First-principles data

r²SCAN gives hcp Ru(11-21) with a flat, clean surface (primitive surface cell) (remark: not checked against measurements) an interband reflection fraction for electrons of 0.58. r²SCAN predicts that clean Al-terminated Ru2Al3(001) surface (Os2Al3-type structure) (cut with its top layer 1.51 Å above the next (Ru) layer, primitive surface cell) (remark: not checked against measurements) has an interband reflection fraction for electrons of 0.00. r²SCAN predicts that the fcc Cu(100) surface with 1 ML of O adsorbed in a (1×1) structure (primitive surface cell) (remark: not checked against measurements; the layer's order was imposed; the layer has no moiré or disorder to scatter from) has an interband reflection fraction for electrons of 0.00. r²SCAN predicts that Si-terminated B20 CoSi(110) with a flat, clean surface (cut with its top layer 0.58 Å above the next (Co/Si) layer, primitive surface cell) (remark: not checked against measurements; leaves out conduction by topological surface states) has an interband reflection fraction for electrons of 0.44. r²SCAN gives Al-terminated CsCl-type IrAl(111) with a flat, clean surface (primitive surface cell) (remark: not checked against measurements) an interband reflection fraction for electrons of 0.00. r²SCAN predicts that C49 TiSi2(001) with a flat, clean surface (primitive surface cell) (remark: not checked against measurements) has an interband reflection fraction for electrons of 0.08. r²SCAN gives Al-terminated D513 Cu2Al3(0001) with a flat, clean surface (cut with its top layer 0.95 Å above the next (Cu) layer, primitive surface cell) (remark: not checked against measurements) an interband reflection fraction for electrons of 0.05.